{"formula": "ZrTi4Sn3O16", "sg": "Pc", "xc": "HSE06, on the structure from r2SCAN", "ε_∞ (HSE06)": 4.72}
{"formula": "Al3Ru", "sg": "P4_2/mnm, No. 136", "xc": "DFT-r2SCAN", "net magnetization [μB per atom]": 0.00}
{"formula": "TbCoC2", "sg": "Amm2", "xc": "phonons alone in r2SCAN, at 300 K", "r2SCAN electron mean free path at 300 K [nm]": 5.7}
{"formula": "Sb2B3N3", "sg": "P321, No. 150", "xc": "DFT-HSE06", "calculated bandgap [eV]": 1.26}
{"formula": "molybdenum trifluoride (MoF3)", "sg": "R32, No. 155", "xc": "r2SCAN+U", "net magnetization [μB per atom]": 0.00}
{"formula": "TaMn3O8", "sg": "P1, No. 1", "xc": "DFT-HSE06", "energy above the convex hull of competing phases [meV atom⁻¹]": 46}
{"formula": "MgHf3N", "sg": "Pm-3m", "xc": "DFT-r2SCAN", "net magnetization [μB per atom]": 0.00}
{"formula": "AlSiCN", "sg": "Pmn2_1, No. 31", "xc": "DFT-HSE06", "mean atomic volume [Å³/atom]": 10.3}